1. Ba2InO3F in P4/nmm, tetragonal, +2% biaxial (001) strain at constant perpendicular cell length: v2-sregTM computed direct band gap 2.793 eV
2. Ba4SbCl5 in Immm, orthorhombic: r²SCANh computed direct band gap 2.052 eV
3. Rb2MgThSe4 in P2/m, monoclinic: DFT-HSE06 computed direct band gap 2.694 eV
4. La4Se3SAt4 in Cm, monoclinic: HISS computed direct band gap 3.631 eV
5. In3Ga4P7 in R3m, rhombohedral: TM computed direct band gap 0.988 eV
6. half-Heusler ZrPdSn, -1% isotropic strain within the (111) plane: evGW@r²SCAN computed direct band gap 1.671 eV
7. Al4P2AsSb in R3m, rhombohedral: revM06 computed direct band gap 2.757 eV
8. GaTeCl in P21/m, monoclinic: DFT (LDA) computed direct band gap 1.117 eV